{"compound": "ZnO(0001) (wurtzite, hydroxylated, 5.6 bridging OH/nm²)", "system": "surface O atom (bonded to H and 2 Zn; accepting an H bond from O; 0.2 Å above the adsorbate-free surface's top heavy atom) beside reacted H2S (split into SH (on Zn) and H (on O)), adsorption density 0.92 nm⁻²", "method": "r2SCAN ΔSCF on r2SCAN+rVV10 geometries", "remark": "its lab check passed, but had no case like this; the slab has an unscreened polarization field; other products may be lower", "final-state (screening) part of the O 1s shift (relative to the substrate's own line) [eV]": 1.08}
{"compound": "amorphous Al2O3 film on amorphous SiO2", "system": "O atom (bonded to 4 Al at 1.75 to 2.28 Å; 2.1 Å from the defect's centre; 5.5 Å into the amorphous Al2O3 from the interface) at an O vacancy (charge +2; 4.4 Å into the amorphous Al2O3 from the interface) in a stack", "method": "PBEsol ΔSCF on HSE06 geometries", "remark": "atoms' shifts narrowly missed their lab check; one small model of the interface; includes a wider rearrangement of the stack", "final-state (screening) part of the O 1s shift (relative to the mean line inside the amorphous Al2O3 without the defect) [eV]": -0.36}